First-principles data

Task: estimate the HSE06 + spin-orbit coupling result for hole carriers in monoclinic ordered Sr3Sb0.5P1.5 (space group P21/m).
Answer: thermopower S with 1e+18 carriers/cm³ at 600 K 628 uV/K, thermopower S with 1e+19 carriers/cm³ at 600 K 430 uV/K, thermopower S with 1e+20 carriers/cm³ at 600 K 230 uV/K and thermopower S with 1e+21 carriers/cm³ at 600 K 14 uV/K

Q: What does HSE06 + spin-orbit coupling give for electrons in Y2Si2O7 (space group P21/m)?
A: The thermopower S with 1e+18 carriers/cm³ at 600 K is -523 uV/K, the thermopower S with 1e+19 carriers/cm³ at 600 K is -326 uV/K, the thermopower S with 1e+20 carriers/cm³ at 600 K is -147 uV/K and the thermopower S with 1e+21 carriers/cm³ at 600 K is -47 uV/K.